formula & case & theory & remark & trap level E$_t$(-1/-2) above E$_V$ of monoclinic HfO$_2$ [eV] \\
\hline
oxygen interstitial near the interface between monoclinic HfO$_2$(001) and amorphous SiO$_2$ & d = 0.1 Å from interface 2 into a-SiO$_2$, bonding: 2 Si (q = 0), 2 Si (q = -2) & HISS & one site in one model; a metastable level in HSE06; includes a wider rearrangement of the stack; the defect moves or rebonds away from this site; its depth differs with its charge; the same calculation in HSE06 missed its lab check & 0.79 \\